{"formula": "VMnP", "sg": "No. 62", "xc": "r²SCAN", "V/N [Å^3/atom]": 12}
{"formula": "Ta41Si23", "sg": "No. 89", "xc": "r²SCAN", "shear modulus [GPa]": 140, "elastic modulus [GPa]": 349}
{"formula": "LiGdHg4Cd6Te6Se6", "sg": "No. 1", "xc": "HSE06", "calculated electronic band gap [eV]": 0.9}
{"formula": "SrCuMgGaSe4", "sg": "No. 82", "xc": "r²SCAN", "net magnetization [μB per atom]": 0.0}
{"formula": "tetragonal arsenic pentoxide", "xc": "G₀W₀@r²SCAN (with r²SCAN's spin-orbit coupling added)", "calculated G0W0+SOC direct band gap [eV]": 4.73, "calculated G0W0+SOC direct–fundamental gap difference [eV]": 0.00}
{"formula": "MoAg55Al8", "sg": "P4/mmm", "xc": "r²SCAN", "net magnetization [μB per atom]": 0.0}
{"formula": "Ba4SrNiBi2", "sg": "No. 55", "xc": "r²SCAN+rVV10", "E_f [eV atom⁻¹]": -0.7}
{"formula": "AlB2-type gadolinium diboride", "xc": "r²SCAN", "calculated electronic band gap [eV]": 0.0}
{"formula": "Sr2PaN3", "sg": "No. 70", "xc": "r²SCAN", "density ρ [g/cm³]": 7.17, "E_hull (compound itself excluded from the hull) [meV/atom]": -112, "atomization energy per atom [eV atom⁻¹]": 5.54}
{"formula": "Sn2O3 (tin sesquioxide)", "sg": "No. 148", "xc": "HSE06", "net magnetization [μB per atom]": 0.0}
{"formula": "V2SiSe2", "sg": "No. 164", "case": "NSP calculation", "xc": "r²SCAN", "E_f [eV atom⁻¹]": -0.4}
{"formula": "Sc2TeSe2", "sg": "Immm", "xc": "r²SCAN+rVV10", "bulk modulus B [GPa]": 49}